Computed values

- tetragonal AmOCl in P4/nmm, no. 129, point defect Li_i[0], 24-atom cell: HSE06 total spin moment ms of the cell 49 Bohr magnetons, highest spin magnetic moment among all atomic sites 5.456 Bohr magnetons
- tetragonal intermetallic Hf3TaMn4 in P4/mmm, no. 123, point defect Bi_Ta, 1 in 4: r2SCAN+rVV10 (remark: doubtful) total spin moment ms of the cell 18.73 Bohr magnetons
- c-Zr3N4 in I-43d, no. 220, point defect Re_Zr, 1 in 12: LDA (remark: doubtful: the moment doesn't fit the electron count, so bands are partly filled on this k-mesh) total spin moment ms of the cell 0.852 Bohr magnetons, highest spin magnetic moment among all atomic sites 0.246 Bohr magnetons
- geikielite (MgTiO3), point defect Cu_Ti, 25% Cu: LDA+U total spin moment ms of the cell 1 Bohr magnetons, highest spin magnetic moment among all atomic sites 0.640 Bohr magnetons
- rhombohedral GeSiC2 in R3m, no. 160, point defect v_Ge[0], 28-atom cell: r2SCAN+D3(BJ) total spin moment ms of the cell 2 Bohr magnetons, highest spin magnetic moment among all atomic sites 0.227 Bohr magnetons
- triclinic LiMoS2 (lithium molybdenum sulfide) in P-1, no. 2, point defect N_S (site 3 of 4), 1 in 24: BEEF-vdW total spin moment ms of the cell 1 Bohr magnetons, highest spin magnetic moment among all atomic sites 0.781 Bohr magnetons
- monoclinic Na3Mn2SbO6 in C2/m, no. 12, point defect Zn_Mn, 1 in 6: PBEsol total spin moment ms of the cell 5 Bohr magnetons, highest spin magnetic moment among all atomic sites 4.245 Bohr magnetons
- kutnohorite CaMnC2O6, point defect Bi_Ca, 1 in 4: r2SCAN total spin moment ms of the cell 21 Bohr magnetons, highest spin magnetic moment among all atomic sites 4.571 Bohr magnetons
- double perovskite Ca2NiWO6, point defect Mn_Ni, 1 in 4: optPBE-vdW (remark: doubtful: the moment doesn't fit the electron count, so bands are partly filled on this k-mesh) total spin moment ms of the cell 10.86 Bohr magnetons, highest spin magnetic moment among all atomic sites 4.271 Bohr magnetons
- trigonal Al2BP2As in P3m1, no. 156, point defect Si_As (next to 4 Al), 1 in 8: HSE06 (remark: doubtful) total spin moment ms of the cell 0.000 Bohr magnetons, highest spin magnetic moment among all atomic sites 0.000 Bohr magnetons
- AgAlTe2 in I-42d, Cr substituting for Al, 1 in 10: AM05 total spin moment ms of the cell 3 Bohr magnetons, highest spin magnetic moment among all atomic sites 3.626 Bohr magnetons
- orthorhombic KLaTi2O6 (potassium lanthanum titanium oxide) in Imm2, no. 44, point defect Ba_La, 1 in 4: r2SCAN+D3(BJ) (remark: doubtful: the moment doesn't fit the electron count, so bands are partly filled on this k-mesh) total spin moment ms of the cell 0.666 Bohr magnetons, highest spin magnetic moment among all atomic sites 0.045 Bohr magnetons